Simulation summary

At the r2SCAN level, Ga1 O1 Zr3 (Cmcm) shows a G of 78 GPa and a Young's modulus of 199 GPa.
At the r2SCAN level, ordered ScSe₀.₂₅S₀.₇₅ (Pm3̄m) shows a G of 56 GPa and a Young's modulus of 141 GPa.
According to r2SCAN, Ba1 Sn4 (Cmcm) has a G of 20 GPa and a Young's modulus of 51 GPa.
At the r2SCAN+rVV10 level, ThBiSb (Pnma) shows a G of 43 GPa and a Young's modulus of 109 GPa.
At the r2SCAN+rVV10 level, Cs1 Sb1 (Pnma) shows a G of 7 GPa and a Young's modulus of 17 GPa.
According to r2SCAN, H2 S2 Sc3 (R3̄m) has a G of 72 GPa and a Young's modulus of 176 GPa.
At the r2SCAN+rVV10 level, TlAl3As4 (Pmn21) shows a G of 37 GPa and a Young's modulus of 94 GPa.
According to r2SCAN, Cu3As (I-43d) has a G of 41.8 GPa and a Young's modulus of 112 GPa.
At the r2SCAN level, Ba1 S7 (C2) shows a G of 6.5 GPa and a Young's modulus of 17 GPa.
At the r2SCAN level, TiNb2C3 (P-3m1) shows a G of 211 GPa and a Young's modulus of 512 GPa.
At the r2SCAN level, D03 Ta₃W (Fm3̄m) shows a G of 75 GPa and a Young's modulus of 202 GPa.
At the PBEsol level, Ac2 Ag3 Al5 (P4mm) shows a G of 38 GPa and a Young's modulus of 98 GPa.
At the r2SCAN level, C4 Ti3 W1 (P6₃/mmc) shows a G of 218 GPa and a Young's modulus of 526 GPa.
According to r2SCAN, ordered ZnSb₀.₅As₀.₅ (Pca2₁) has a G of 39 GPa and a Young's modulus of 97 GPa.
At the r2SCAN+rVV10 level, Ge4 I4 O3 Rb8 S13 Sb4 (P1) shows a G of 6 GPa and a Young's modulus of 15 GPa.
According to r2SCAN, O1 V1 (Pbcm) has a G of 104 GPa and a Young's modulus of 263 GPa.
At the r2SCAN level, O7 Sn3 Zn1 (Pmn2₁) shows a G of 75 GPa and a Young's modulus of 199 GPa.
At the r2SCAN+rVV10 level, P1 Se1 (P2₁/c) shows a G of 8 GPa and a Young's modulus of 19 GPa.
At the r2SCAN+rVV10 level, Nb3TeIBr3Cl3 (Cm) shows a G of 14 GPa and a Young's modulus of 36 GPa.
According to r2SCAN+rVV10, Al4 Ge1 Si1 Te2 (Cm) has a G of 22 GPa and a Young's modulus of 54 GPa.
At the r2SCAN level, Ga7 Mo2 Zn1 (R3̄m) shows a G of 54 GPa and a Young's modulus of 135 GPa.
At the r2SCAN+rVV10 level, InSn4Sb7 (P21/m) shows a G of 25 GPa and a Young's modulus of 63 GPa.
At the r2SCAN level, NaCl-type NdN shows a G of 103 GPa and a Young's modulus of 250 GPa.
According to r2SCAN, Al4 Ga1 Nb1 (P6₃22) has a G of 29 GPa and a Young's modulus of 81 GPa.
At the LDA level, InPS4 (I-4) shows a G of 14 GPa and a Young's modulus of 37 GPa.
At the r2SCAN level, Fe3 Ge4 Sb3 (Im3̄m) shows a G of 96 GPa and a Young's modulus of 193 GPa.
According to r2SCAN, La2 Sn1 Te1 (P4/mmm) has a G of 28 GPa and a Young's modulus of 71 GPa.
According to r2SCAN, As1 Cd2 Ge2 P3 (C2) has a G of 37 GPa and a Young's modulus of 94 GPa.
At the r2SCAN+rVV10 level, Nd1 O1 Si3 (P3̄m1) shows a G of 64 GPa and a Young's modulus of 159 GPa.
At the r2SCAN level, As9 Be10 Lu1 Mn4 Si1 (Cm) shows a G of 49 GPa and a Young's modulus of 123 GPa.
At the r2SCAN+U level, Be4 Cu1 O5 (P4̄m2) shows a G of 101 GPa and a Young's modulus of 261 GPa.
At the r2SCAN+rVV10 level, ZnNb4S8 (F-43m) shows a G of 46 GPa and a Young's modulus of 118 GPa.